Compound  Space group  System  Theory  Remark  Result
half-Heusler ScAuSn  F-43m  point defect H_i  DD-RSH-CAM  -  (0/−1) defect level above the top of the valence band 0.03 eV; (0/−1) defect level below the bottom of the conduction band 0.09 eV
Mg2GaSbN4  Pmn21  point defect Zn_Ga  HSE  -  (0/−1) defect level above the top of the valence band 0.62 eV; (0/−1) defect level below the bottom of the conduction band 2.02 eV
cubic pyrochlore yttrium digermanate  -  point defect N_O, 48f site at (0.42, 0.12, 0.12)  HSE  further charges may be stable  (+3/0) defect level above the top of the valence band 1.56 eV; (+3/0) defect level below the bottom of the conduction band 3.62 eV; (0/−1) defect level above the top of the valence band 2.30 eV; (0/−1) defect level below the bottom of the conduction band 2.89 eV
GaAs (gallium monoarsenide)  -  Be_Ga–V_As pair  HSE  -  (+2/0) defect level above the top of the valence band 0.32 eV; (+2/0) defect level below the bottom of the conduction band 1.03 eV
BaY2Si2O7F2  P-1  point defect V_O, 2i site at (0.29, 0.55, 0.64)  DD-RSH-CAM  further charges may be stable  (+2/0) defect level above the top of the valence band 5.21 eV; (+2/0) defect level below the bottom of the conduction band 3.83 eV; (0/−1) defect level above the top of the valence band 7.80 eV; (0/−1) defect level below the bottom of the conduction band 1.24 eV
CuAu-ordered GaAlN2  P-4m2  N on Ga's site  HSE  -  (+2/+1) defect level above the top of the valence band 1.11 eV; (+2/+1) defect level below the bottom of the conduction band 3.05 eV; (+1/0) defect level above the top of the valence band 2.07 eV; (+1/0) defect level below the bottom of the conduction band 2.09 eV; (0/−1) defect level above the top of the valence band 2.51 eV; (0/−1) defect level below the bottom of the conduction band 1.66 eV
BaZn2(PO4)2  P21/c  point defect Zn_i  HSE  further charges may be stable  (+2/0) defect level above the top of the valence band 3.49 eV; (+2/0) defect level below the bottom of the conduction band 2.62 eV
Mg3HgTe4  P-43m  point defect Te_Hg  r²SCAN+rVV10 with HSE06 band edges  further charges may be stable  (+2/+1) defect level above the top of the valence band 0.40 eV; (+2/+1) defect level below the bottom of the conduction band 1.59 eV; (+1/0) defect level above the top of the valence band 0.71 eV; (+1/0) defect level below the bottom of the conduction band 1.27 eV; (0/−2) defect level above the top of the valence band 1.71 eV; (0/−2) defect level below the bottom of the conduction band 0.27 eV
alpha-tin(II) oxide  P4/nmm  point defect H_i  r²SCAN+rVV10 with HSE06 band edges  -  (+1/0) defect level above the top of the valence band 0.26 eV; (+1/0) defect level below the bottom of the conduction band 0.01 eV
PrHo3S6  P21/m  N on S's site, site 2e at 0.39 0.25 0.56  HSE  further charges may be stable; 4f levels left out  (0/−1) defect level above the top of the valence band 0.06 eV; (0/−1) defect level below the bottom of the conduction band 1.73 eV
PbTi2O6  C2/m  point defect Ti_i  r²SCAN with HSE06 band edges  further charges may be stable  (+4/+3) defect level above the top of the valence band 2.07 eV; (+4/+3) defect level below the bottom of the conduction band 0.15 eV; (+3/+2) defect level above the top of the valence band 2.14 eV; (+3/+2) defect level below the bottom of the conduction band 0.09 eV; (+2/+1) defect level above the top of the valence band 2.19 eV; (+2/+1) defect level below the bottom of the conduction band 0.04 eV
thortveitite-type dizinc pyrophosphate  -  point defect H_i  HSE  -  (+1/−1) defect level above the top of the valence band 4.06 eV; (+1/−1) defect level below the bottom of the conduction band 1.87 eV
C-type scandium(III) oxide  -  Mg_Sc–Mg_Sc pair  PBE0  the host may rearrange around Mg_Sc–Mg_Sc(+2); the host may rearrange around Mg_Sc–Mg_Sc(+1)  (+2/+1) defect level above the top of the valence band 0.62 eV
CuZn2AlSe4  I-42m  Al on Zn's site  r²SCAN with HSE06 band edges  -  (+1/0) defect level above the top of the valence band 2.21 eV; (+1/0) defect level below the bottom of the conduction band 0.02 eV
quartz (silicon(IV) oxide)  P3221  Mg_Si–Cu_i pair  r²SCAN  Mg_Si–Cu_i(0) can rearrange into a lower defect; Mg_Si–Cu_i can rearrange into a lower defect  (0/−1) defect level above the top of the valence band 3.11 eV
chalcopyrite cadmium tin diphosphide  -  point defect Cd_Sn  r²SCAN+rVV10 with HSE06 band edges  -  (0/−1) defect level above the top of the valence band 0.07 eV; (0/−1) defect level below the bottom of the conduction band 1.13 eV; (−1/−2) defect level above the top of the valence band 0.39 eV; (−1/−2) defect level below the bottom of the conduction band 0.81 eV